First-principles data

According to r²SCAN+rVV10 with HSE06 band edges, chalcopyrite CuBS2(101)/orthorhombic MgTi2O5(110) has a valence offset (film less substrate) of 2.79 eV and a conduction offset (film less substrate) of 1.08 eV.
According to r²SCAN+rVV10, the fluorite-type NiSi2(111)/rhombohedral AlF3(10-11) interface (remark: this method failed a lab check: work of separation) has a work of separation of 0.38 J/m².
At the r²SCAN with HSE06 band edges level, the V3Sb/InP(110) interface (remark: this method failed its lab check) shows an electron barrier of 0.51 eV and a hole barrier of 0.83 eV.
According to r²SCAN+rVV10, the trigonal Ag2F(10-10)/orthorhombic TiGe2(111) interface has a work of separation of 1.55 J/m², a shortest distance across of 1.86 Å and a contact potential of 0.59 eV.
At the r²SCAN+rVV10 level, the hexagonal HfB2(0001)/tetragonal FePt(101) interface shows a work of separation of 4.92 J/m², a shortest distance across of 2.59 Å and a contact potential of 0.04 eV.
At the r²SCAN+rVV10 level, a V(110) coating on SrF2(110) shows a spacing of 2.37 Å.
At the r²SCAN with HSE06 band edges level, crystalline W3Zr on amorphous HfO2 with 2 O/nm² between them (remark: a learned potential made the glass; doubtful) shows a hole barrier of 3.908 eV.
According to r²SCAN+rVV10 with HSE06 band edges, the hexagonal Zr(0001)/cubic BaO(100) contact (remark: this method failed a lab check: a barrier's change between two metals on one substrate) has an electron barrier of 0.07 eV and a hole barrier of 3.16 eV.
At the r²SCAN+rVV10 with HSE06 band edges level, monolayer WSSe (Se side down) on Os(10-10) (remark: this method failed a lab check: a barrier's change between two contacts, against spectra) shows an electron barrier of 1.023 eV and a hole barrier of 0.907 eV.
At the r²SCAN+rVV10 with HSE06 band edges level, tetragonal InGaSb2(001) [zincblende (100)]/monoclinic Lu2SiO5(10-1) shows a valence offset (film less substrate) of 4.34 eV and a conduction offset (film less substrate) of -2.07 eV.
According to r²SCAN+rVV10 with HSE06 band edges, the cubic MgPd(110)/cubic PtP2(110) contact (remark: this method failed a lab check: a barrier's change between two metals on one substrate) has an electron barrier of 1.02 eV and a hole barrier of 0.74 eV.
According to HSE06+SOC, the GaAs/In0.25Al0.75As0.5P0.5 heterojunction, strained to GaAs (001) has an electron barrier from the first layer into the second of 0.104 eV, a hole barrier from the first layer into the second of 0.630 eV, a calculated first layer's gap of 1.304 eV and a calculated second layer's gap of 2.038 eV.
At the r²SCAN+rVV10 with HSE06 band edges level, fluorite ThO2(110)/marcasite-type OsSb2(110) shows a valence offset (film less substrate) of -2.18 eV and a conduction offset (film less substrate) of 2.97 eV.
According to r²SCAN+rVV10, the rhombohedral BaTiO3(11-20)/cubic SrZrO3(110) interface has a work of separation of 2.74 J/m², a shortest distance across of 2.04 Å and an interface dipole of -0.12 eV.
At the r²SCAN+rVV10 level, the hexagonal MoS2(0001)/orthorhombic CaCl2(100) interface shows a work of separation of 0.13 J/m², a shortest distance across of 3.30 Å and an interface dipole of -0.49 eV.
At the r²SCAN+rVV10 level, the tetragonal Ba2OTe(001)/orthorhombic Ag2BaSnSe4(001) interface shows a work of separation of 0.38 J/m², a shortest distance across of 2.83 Å and an interface dipole of -1.08 eV.
At the r²SCAN+rVV10 level, the trigonal Ta2C(01-11)/rhombohedral AgScO2(0001) interface (remark: this method failed a lab check: work of separation) shows a work of separation of 2.56 J/m².
At the r²SCAN+rVV10 level, Au(111) on Hf-ended HfB2(0001) (aluminium diboride structure) shows a work of separation of 4.36 J/m², a work of adhesion (at most twice the metal's surface energy) of 2.45 J/m², a contact angle of 0 degrees and a spacing of 2.28 Å.
According to DFT-HSE06, In substituting for Si at the ZrSi2(010)/Si(001) interface (sheet concentration of 1.69×10¹⁴ atoms/cm²) (remark: the contact is strongly strained; an idealized interface; the same calculation in r2SCAN failed its lab check) has a segregation energy (from the interior of Si) of -1.09 eV, a segregation energy (from the interior of ZrSi2) of 0.33 eV and a partition energy (inside ZrSi2 less inside Si) of -1.42 eV.
At the r²SCAN+rVV10 level, an Ir(111) coating on α-cristobalite-type SiO2(101) shows a spacing of 2.41 Å.
According to r²SCAN+rVV10, an Au(111) coating on rutile-type GeO2(100) (remark: this method failed a lab check: a work of adhesion's change between two substrates) has a work of separation of 0.49 J/m², a work of adhesion (at most twice the metal's surface energy) of 0.49 J/m² and a contact angle of 127 degrees.
At the r²SCAN+rVV10 level, F-43m CdSe(110) on I-42d CdSiAs2(101) shows a work of separation of 0.69 J/m², a shortest distance across of 2.33 Å and an interface dipole of 0.54 eV.
At the r²SCAN+rVV10 with HSE06 band edges level, cubic GaSb(110)/rhombohedral LaAlO3(11-20) shows a valence offset (film less substrate) of 3.86 eV and a conduction offset (film less substrate) of -0.77 eV.
At the r²SCAN with HSE06 band edges level, the Au3Zn/Ga2AsP(001) interface (remark: this method failed its lab check) shows an electron barrier of 1.32 eV and a hole barrier of 0.49 eV.
According to r²SCAN+rVV10 with HSE06 band edges, the tetragonal Zr2Ni(101)/trigonal Te(10-10) contact (remark: this method failed a lab check: a barrier's change between two metals on one substrate) has an electron barrier of 0.23 eV and a hole barrier of 0.18 eV.
According to r²SCAN+rVV10, the tetragonal ThOS(001)/tetragonal PrOI(001) interface has a work of separation of 0.53 J/m², a shortest distance across of 3.49 Å and an interface dipole of 0.72 eV.
According to r²SCAN+rVV10, the hexagonal YCu5(10-10)/orthorhombic KO(111) interface has a shortest distance across of 2.03 Å and an interface dipole of 2.90 eV.
According to r²SCAN with HSE06 band edges, crystalline Ta3HfN4/a-ZrO2, with 4.5 interfacial O atoms per nm² (remark: a learned potential made the glass; doubtful) has a hole barrier of 3.768 eV.
According to r²SCAN+rVV10 with dielectric-dependent hybrid r²SCAN band edges, zinc-blende AlSb(110)/tetragonal CdZnTe2(100) [zincblende (110)], fit 3 (remark: this method missed its lab check) has a valence offset (film less substrate) of 0.37 eV and a conduction offset (film less substrate) of 0.24 eV.
According to r²SCAN+rVV10, Fm-3m PbS(100) on P63/mmc WSe2(0001) has a work of separation of 0.41 J/m², a shortest distance across of 3.57 Å and an interface dipole of -0.07 eV.
At the r²SCAN with HSE06 band edges level, the PtIn2/AlP(001) interface (remark: this method failed its lab check) shows an electron barrier of 0.94 eV and a hole barrier of 1.32 eV.
At the r²SCAN+rVV10 with HSE06 band edges level, cubic GeTe(100)/cubic InSb(100) shows a valence offset (film less substrate) of 0.17 eV and a conduction offset (film less substrate) of 0.36 eV.